[PBEsol (partly with r2SCAN force constants) + T-matrix and Boltzmann transport] 4H-silicon carbide, Ga-on-C substitution, 4H structure, defect on C_h with net charge +1 and 2 unpaired electrons, carrier scattering not included, 1e20 defects per cm³ (remark: the same calculation in r2SCAN missed its lab check on dopants that give free carriers; the defect's scattering is probably a little low; leaves out scattering by the defect's spin or reorientation; from a small supercell, whose images affect the defect strongly; sensitive to a small gap between the defect's levels): ⟨τ_ph-def⁻¹⟩ at 2 THz (IFC perturbation only) = 1.3 ns⁻¹, ⟨τ_ph-def⁻¹⟩ at 3 THz (IFC perturbation only) = 8.1 ns⁻¹, ⟨τ_ph-def⁻¹⟩ at 4 THz (IFC perturbation only) = 34 ns⁻¹, ⟨τ_ph-def⁻¹⟩ at 6 THz (IFC perturbation only) = 340 ns⁻¹, ⟨τ_ph-def⁻¹⟩ at 8 THz (IFC perturbation only) = 210 ns⁻¹, ⟨τ_ph-def⁻¹⟩ at 12 THz (IFC perturbation only) = 120 ns⁻¹